DFT results

We ran DFT (PBEsol) on aluminum atoms randomly occupying copper lattice sites in copper dialuminide in I4/mcm (defect-to-lattice-site ratio 6.2:100, corresponding to 19% of the copper positions) and found that its closest Cu···Cu contact is 2.41 Å, its minimum Cu–Al nearest-neighbor distance is 2.37 Å and its closest Al···Al contact is 2.53 Å.